Task: estimate the r2SCAN+D3(BJ) result for a sheet of monoclinic CaOBr (C2/m, no. 12) (1L).
Answer: reciprocal of the direction-averaged inverse hole effective mass 0.846 m_0

Task: estimate the PBEsol result for the (100) facet of orthorhombic In5As4Sb (Imm2, no. 44) (4.4 Å thick).
Answer: ionization energy 5.0 eV

Task: estimate the MACE-MPA-0+D3(BJ) (machine-learned potential) result for a sheet of CuAsO2 (P-1) (1 layer).
Answer: formation energy per atom -0.7 eV/atom

Task: estimate the HSE06 result for the (11-20) facet of trigonal BaTaRhO6 (P312, no. 149) (5.3 Å thick).
Answer: calculated energy band gap 2.2 eV

Task: estimate the LDA result for a neutral Bi-on-Te antisite (3-fold site) in a sheet of Bi2Sb2Se3Te3 (20-atom cell) (remark: doubtful).
Answer: WF 5.1 eV

Task: estimate the PBEsol result for P substituting for Se (5-fold site) in RbSnSe2S (P-1) (1 in 12).
Answer: substitutional energy 1.1 eV

Q: What does r²SCAN give for the (001) facet of orthorhombic BiMnO3 (Pnma, no. 62) (10.8 Å thick)?
A: The magnetic moment is 0.8 μ_B/atom.

Task: estimate the PET-OMat-S (machine-learned potential) result for a sheet of orthorhombic Pb3CdSSe3 (Imm2, no. 44) (1L) (remark: doubtful: it includes the strain energy of another functional's geometry).
Answer: formation energy per atom -0.5 eV/atom

Q: What does DD-r2SCANH give for a neutral Cl vacancy in Rb2GeClBr3 (Immm) (35-atom cell) (remark: doubtful: the k-mesh, or the interpolation on it, may be too coarse)?
A: The calculated maximum bandgap in the neighbourhood of the Fermi energy is 1.740 eV, the calculated energy of the lowest unoccupied state relative to the highest occupied state is 0.000 eV, the net magnetic moment of the simulation cell (spin only) is 0.000 μ_B and the max. atomic spin moment m_s is 0.000 μ_B.

Q: What does rVV10 give for Br_Se in trigonal NbSn4S8Se2 (P-3m1, no. 164) (1 of 6 replaced)?
A: The density of states within about 0.4 eV of the Fermi energy is 0.281 states/eV per atom.

Task: estimate the PBEsol result for Ti_Ni^{0} in orthorhombic Hf2TiNi4Ge4 (Immm, no. 71) (33-atom simulation cell).
Answer: density of states within about 0.4 eV of the Fermi energy 0.553 states/eV per atom

Q: What does PBEsol give for rhombohedral YSiO (R-3m, no. 166)?
A: The minimum optical phonon frequency ω_min at the Γ point (imaginary modes negative) is 129.1 cm-1.

Task: estimate the HSE06 result for the (11-20) facet of rhombohedral CdS (R3m, no. 160) (10.3 Å thick).
Answer: specific surface energy 0.4 J m⁻²

Task: estimate the PBEsol+D3(BJ) result for monoclinic As2SO2 (C2, no. 5) (remark: doubtful: it includes the strain energy of another functional's geometry).
Answer: formation energy per atom -0.8 eV/atom

Q: What does MACE-MPA-0 (machine-learned potential) give for tetragonal Ir3Rh5 (P4/mmm, no. 123)?
A: The c44 is 214.6 GPa, the Poisson's ratio from the Hill-averaged bulk and shear moduli is 0.279, the isotropic aggregate V_P is 6.072 km/s, the transverse wave speed c_T in a polycrystalline solid is 3.363 km/s and the elastic-constant Debye temperature T_D is 460.3 K.

Task: estimate the HSE06 result for a neutral O vacancy (site 2 of 4) in UPb2TeO8 (P21/c) (24-atom cell).
Answer: calculated maximum bandgap in the neighbourhood of the Fermi energy 2.587 eV and calculated energy of the lowest unoccupied state relative to the highest occupied state 2.587 eV

Q: What does PBEsol give for Sc2Mn3Zn3Cd (Cm)?
A: The density of states within about 0.4 eV of the Fermi energy is 0.745 states/eV per atom.

Task: estimate the sX-LDA result for La_Nb in monoclinic KNbO3 (Pm, no. 6) (1 of 6 replaced).
Answer: calculated maximum bandgap in the neighbourhood of the Fermi energy 1.382 eV, calculated energy of the lowest unoccupied state relative to the highest occupied state 0.803 eV, net magnetic moment of the simulation cell (spin only) 2 μ_B and max. atomic spin moment m_s 0.808 μ_B

Q: What does r²SCAN give for v_C^{0} (next to 4 Al) in monoclinic Al4Ta2C5 (C2/m, no. 12) (33-atom simulation cell)?
A: The density of states within about 0.4 eV of the Fermi energy is 0.124 states/eV per atom.

Q: What does HSE06 give for rhombohedral Ti5C4O (R-3m, no. 166)?
A: The density of states within about 0.4 eV of the Fermi energy is 0.292 states/eV per atom.

Task: estimate the N12 result for a (100) film of Ag2Sn (around 7 Å in thickness).
Answer: WF 3.9 eV

Q: What does MS1 give for orthorhombic Mo3Pd13 (Amm2, no. 38)?
A: The density of states within about 0.4 eV of the Fermi energy is 0.885 states/eV per atom.

Task: estimate the rVV10 result for Bi_Se (site 2 of 3) in triclinic HfSnSSe3 (P1, no. 1) (1 of 18 replaced) (remark: doubtful: a label or description may not fit the structure that was computed).
Answer: average distance from the dopant site to its 3 nearest neighbors 2.828 Å

Q: What does r²SCAN give for Cd_Sb in hexagonal LaAuSb (P6_3/mmc, no. 194) (1 of 12 replaced)?
A: The unit-cell edge length a is 4.692 Å, the c-axis length is 17.03 Å, the average distance from the dopant site to its 3 nearest neighbors is 2.702 Å and the relative variation of the volume per atom is -0.309 %.